loss of one H atom from adsorbed CH3CH2OH to the Mo(110) surface, leaving CH3CHOH* and H*, at a (CH3)3CN precoverage of 2.9 per nm², A = 1.75 nm²; harmonic transition-state theory on RPBE//rev-vdW-DF2 (remark: the reactant is unbound in this method, so this means little); log₁₀ of the forward rate constant k_f (s⁻¹) at 200 °C: 2.2; log₁₀ of the forward rate constant k_f (s⁻¹) at 300 °C: 3.9; log₁₀ of the forward rate constant k_f (s⁻¹) at 400 °C: 5.2
reaction H2* → 2 H* on Ru(10-15) precovered with 3.0 tmm per nm², 1.35 nm² cell, tmm: trimethylenemethane; harmonic transition-state theory on rev-vdW-DF2 (remark: this method missed its lab check on clean surfaces' barriers; the search may have missed a lower arrangement of the layer; no saddle was found on the path); log₁₀ of the forward rate constant k_f (s⁻¹) at 200 °C: 12.6; log₁₀ of the forward rate constant k_f (s⁻¹) at 300 °C: 12.8; log₁₀ of the forward rate constant k_f (s⁻¹) at 400 °C: 13.0; log10 of the backward rate constant in site⁻¹ s⁻¹ at 300 °C and unit coverages: 7.7; log10 of the reactive sticking probability at 300 °C, assuming no blocking by the layer: -0.1
reaction Rh(C2H4)2(acac)* → Rh(C2H4)(acac)* + C2H4* on Rh(111) precovered with 6.4 CH3 per nm², 1.57 nm² cell, acac: acetylacetonate; harmonic transition-state theory on r²SCAN+rVV10//rev-vdW-DF2 (remark: the same calculation in rev-vdW-DF2 missed its lab check on clean surfaces' barriers; a lower path may have been missed; DFT didn't follow the whole path; the slab's lower magnetic state isn't used; may be too fast, as any rise to the separated fragments isn't counted); log₁₀ of the forward rate constant k_f (s⁻¹) at 200 °C: 0.1; log₁₀ of the forward rate constant k_f (s⁻¹) at 300 °C: 2.1; log₁₀ of the forward rate constant k_f (s⁻¹) at 400 °C: 3.4; log10 of the reactive sticking probability at 300 °C, assuming no blocking by the layer: -7.4
elementary step cyclo[CCCH2CH2CCCH2CH]* + O* -> cyclo[CCCH2CH2CCCHCH]* + OH* on the Ir(100) surface; harmonic transition-state theory on r²SCAN+rVV10//rev-vdW-DF2 (remark: the same calculation in rev-vdW-DF2 missed its lab check on barriers); log10 of the forward rate constant in s⁻¹ at 200 °C, per site at unit coverages: 3.7; log10 of the forward rate constant in s⁻¹ at 300 °C, per site at unit coverages: 5.4; log10 of the forward rate constant in s⁻¹ at 400 °C, per site at unit coverages: 6.6; log10 of the backward rate constant in site⁻¹ s⁻¹ at 300 °C and unit coverages: 2.7
*CH2OH → *HCHO + *H on NiAl(100) (Al-terminated); harmonic transition-state theory on optB88-vdW//rev-vdW-DF2 (remark: the same calculation in rev-vdW-DF2 missed its lab check on barriers); log₁₀ of the forward rate constant k_f (s⁻¹) at 200 °C: 9.8; log₁₀ of the forward rate constant k_f (s⁻¹) at 300 °C: 10.3; log₁₀ of the forward rate constant k_f (s⁻¹) at 400 °C: 10.7; log10 of the backward rate constant in site⁻¹ s⁻¹ at 300 °C and unit coverages: 0.3